Compound  Space group  System  Theory  Remark  Result
LiAs3O8  C2/m  +1.5% biaxial strain in the (001) plane  r2SCAN  doubtful  hole effective mass m_h* harmonically averaged over directions 2.467 m_0
Sr2Ag2PSb  P-6m2, no. 187  -  HSE06  doubtful  computed direct band gap 0.230 eV
C4Te6  P21/c, no. 14  -  HSE06+D3(BJ)  doubtful: it includes the strain energy of another functional's geometry  E_f 0.94 eV per atom
Mn3Ag11  C2/m, no. 12  -  SevenNet-l3i5 (machine-learned potential)  -  compression modulus 102 GPa
LaYAgAl  P4mm, no. 99  -  HSE06  doubtful: it includes the strain energy of another functional's geometry  E_f -0.42 eV per atom
Na2H4GaO4Cl  P4/nmm, no. 129  -  EV93  -  conduction-band effective mass 0.48 m_0
MgI2  -  2D sheet  MS2  -  electron affinity 2.50 eV
Ti3Cu4  I4/mmm, no. 139  +2.4% biaxial strain parallel to (001), zero out-of-plane strain  PBEsol  -  net spin moment 0.05 μB/atom
WIr2Co  I4/mmm  -  PBEsol  without LO-TO splitting  highest phonon wavenumber at q = 0 (without LO–TO splitting) 233 1/cm
Cd3AsCl3  Pm  -  r2SCAN+D4  -  computed bandgap 1.25 eV
FeCoNi3  R3m, no. 160  at 4 GPa  r2SCAN  -  a 2.461 angstrom; c-axis lattice parameter 30.37 angstrom; theoretical density 9.095 g/cm^3; mean distance to the closest neighbouring atom 2.457 angstrom; minimum first-shell coordination distance d_min of Ni 2.450 angstrom; largest Ni–ligand distance in the first coordination shell 2.493 angstrom
1T-HfSe2  -  +1.5% strain applied along the [1-100] axis  rev-vdW-DF2  -  hole effective mass m_h* harmonically averaged over directions 0.308 m_0; total energy per atom referenced to zero strain 1.844 meV/atom; uniaxial stress σ (positive in tension) 1.631 GPa